First-principles data

When a single Zr adatom at a close-packed step of fcc Co(100) is calculated with r2SCAN+rVV10 (remark: this method missed its lab check on metal adatoms), the adatom adsorption energy at the lower step edge, referenced to the isolated atom (negative if bound) is -6.458 eV. When an adsorbed Ag monomer at a type-B step (triangular microfacet) on Au(111) is calculated with RPBE (remark: the same calculation in r2SCAN+rVV10 missed its lab check on metal adatoms), the adatom adsorption energy at the lower step edge, referenced to the isolated atom (negative if bound) is -1.971 eV. When the In monomer at an A step (square microfacet) on Cu(111) is calculated with r2SCAN+rVV10 (remark: this method missed its lab check on metal adatoms), the adatom adsorption energy at the lower step edge, referenced to the isolated atom (negative if bound) is -3.514 eV. When the Ir monomer at an A step (square microfacet) on Al(111) is calculated with PBEsol (remark: the same calculation in r2SCAN+rVV10 missed its lab check on metal adatoms; the adatom is metastable, as it's lower once it enters or rearranges the surface), the adatom adsorption energy at the lower step edge, referenced to the isolated atom (negative if bound) is -9.177 eV. When a single In adatom at an A step (with a square microfacet) of Os(0001) is calculated with r2SCAN+rVV10 (remark: this method missed its lab check on metal adatoms), the adatom adsorption energy at the lower step edge, referenced to the isolated atom (negative if bound) is -4.617 eV. We ran r2SCAN+rVV10 on the Pd monomer at an A step (square microfacet) on Ni(111) (remark: this method missed its lab check on metal adatoms) and found that its adatom adsorption energy at the lower step edge, referenced to the isolated atom (negative if bound) is -4.738 eV. We ran RPBE on a single Mo adatom at a B step (with a triangular microfacet) of Ti(0001) (remark: the same calculation in r2SCAN+rVV10 missed its lab check on metal adatoms; the adatom is metastable, as it's lower once it enters or rearranges the surface) and found that its adatom adsorption energy at the lower step edge, referenced to the isolated atom (negative if bound) is -5.137 eV. We ran r2SCAN+rVV10 on a single Ag adatom at a B step (with a triangular microfacet) of Ru(0001) (remark: this method missed its lab check on metal adatoms; the slab's magnetism may be an artefact) and found that its adatom adsorption energy at the lower step edge, referenced to the isolated atom (negative if bound) is -3.395 eV.